{"compound": "B2 MgAg", "method": "PBEsol", "bulk elastic modulus [GPa]": 73, "lab value": "bulk modulus 68.6 GPa (beta', single crystal, 77 K, from single-crystal elastic constants)"}